First-principles data

## amorphous 1:3:2 indium-gallium-zinc oxide, O atom (bonded to 3 Ga and 1 Zn; to 2 Ga and 1 Zn without the defect; 3.16 Å from the defect) at an O vacancy holding one H (charge +1; as H on metal; the missing O was bonded to 1 In and 2 Ga; nearest metals Ga at 1.8 Å, In at 2.1 Å, Ga at 2.8 Å, Ga at 3.2 Å and Ga at 3.2 Å)
r2SCAN meta-GGA results
remark: such values missed their lab check; a learned potential made the glass; the sign means little, as η is near 1
C_Q(¹⁷O): -3.81 MHz
electric field gradient asymmetry parameter: 0.93

## amorphous 2:3:1 indium-gallium-zinc oxide, O atom (bonded to 1 In and 2 Ga at 1.91 to 2.13 Å), quenched structure 1, no defects
LAK on r2SCAN geometries results
remark: such values missed their lab check; a learned potential made the glass
C_Q(¹⁷O): 5.13 MHz

## amorphous In₂O₃, O atom (bonded to 4 In; 3.64 Å from the defect) at interstitial H (charge +1; as a hydroxyl; nearest metals In at 2.5 Å, In at 2.5 Å, In at 2.6 Å, In at 2.7 Å and In at 2.8 Å)
LAK on r2SCAN geometries results
remark: such values missed their lab check; a learned potential made the glass
C_Q(¹⁷O): -2.91 MHz

## amorphous In-Ga oxide (In:Ga = 3:1), O atom (bonded to 3 In and 1 Ga; to 2 In and 1 Ga without the defect; 2.82 Å from the defect) at interstitial H (charge +1; as a hydroxyl; nearest metals In at 2.5 Å, In at 2.7 Å, In at 2.7 Å, Ga at 2.8 Å and Ga at 2.9 Å)
LAK on r2SCAN geometries results
remark: such values missed their lab check; a learned potential made the glass; includes a lasting rearrangement of the glass
C_Q(¹⁷O): 2.62 MHz